{"compound": "NbTa₂Ge₆(001) surface", "space_group": "C222, orthorhombic", "system": "film thickness 13.6 Å", "method": "r2SCAN", "remark": "doubtful: it includes the strain energy of another functional's geometry", "surface energy γ [J m-2]": 1.89}